Ga2 In1 Se2 Te1, two-dimensional structure, uniaxially strained in-plane by +2%, normal to a shortest lattice vector / DFT-r2SCAN / transverse strain in the plane: -0.446 %
chromium(III) oxide chloride, two-dimensional structure, uniaxially strained in-plane by +0.5%, normal to a shortest lattice vector / DFT-r2SCAN / transverse strain in the plane: -0.085 %